NaNiMo₂O₈ (#13)
functional: PBE+U
ΔEf: -1.83 eV/atom

ScGa₂AlS₆ (#146)
functional: PET-MAD-S 1.6 (machine-learned potential)
ΔEf: -1.15 eV/atom

HfWV₂Si₄ (#6)
functional: PET-OMat-S (machine-learned potential)
ΔEf: -0.37 eV/atom

FeCo₃ (#47)
functional: GGA-PBEsol
ΔEf: 0.03 eV/atom

SnZrSe₄ (#82)
functional: RPBE
remark: doubtful: it includes the strain energy of another functional's geometry
ΔEf: -0.63 eV/atom

VMoC (#156)
functional: rev-vdW-DF2
ΔEf: -0.36 eV/atom

MgGa₂N₂F₂ (#216)
functional: r²SCAN
ΔEf: -1.33 eV/atom

Ba₄PbSn₅O₁₅ (#123)
functional: GGA-PBE
remark: doubtful: it includes the strain energy of another functional's geometry
ΔEf: -1.96 eV/atom

HfTiN₂ (#187)
functional: GGA-PBEsol
ΔEf: -1.79 eV/atom

Sn₈SSe₄Te₃ (#6)
functional: rev-vdW-DF2
ΔEf: -0.40 eV/atom

Mg2SmNd (Fm-3m)
functional: PET-OMat-S (machine-learned potential)
ΔEf: -0.11 eV/atom

LaTe (P63mc)
functional: GGA-PBEsol
remark: doubtful: it relaxed to a cell whose proportions differ from the given one's by over 8%
ΔEf: -0.93 eV/atom
experiment: LaTe (Fm-3m): formation enthalpy -279.2 kJ/mol (298 K, Knudsen effusion mass spectrometry)

HfRuN₂ (#187)
functional: GGA-PBE
remark: doubtful
ΔEf: -0.19 eV/atom

LiAuRe2O8 (I-4)
functional: GGA-PBEsol
ΔEf: -1.40 eV/atom

Si5NbC3N3 (P3m1)
functional: r²SCAN
remark: doubtful: it includes the strain energy of another functional's geometry
ΔEf: -0.05 eV/atom

Ba₃Ge₂ (#96)
functional: GGA-PBEsol
ΔEf: -0.57 eV/atom